First-principles data

crystal  space group  case  functional  atomic volume [Å^3/atom]
MoSi2-type Au2Al  -  +0.8% uniaxial strain along [110]  HSE06  16.4
Bi4Se4I3Cl  Cm  -  PET-MAD-S 1.6+D3(BJ) (machine-learned potential)  33.4